low-density amorphous structure of InGaZnO4 at 4.75 grams per cubic centimetre, Ga atom (neighbours O at 1.82, 1.84 and 1.89 Å; H at 1.64 Å; nearest metal In at 3.16 Å; 1.64 Å from the defect) at an O vacancy holding two H (charge 0; as two H on metals; the missing O was bonded to 2 In and 1 Ga; nearest metals Ga at 1.7 Å, In at 2.0 Å, In at 2.4 Å, Ga at 3.3 Å and Zn at 3.8 Å) by r²SCAN ΔSCF (remark: not checked against measurements; a learned potential made the glass) => ΔEB(Ga 2p) with respect to the pristine-film Ga average 0.29 eV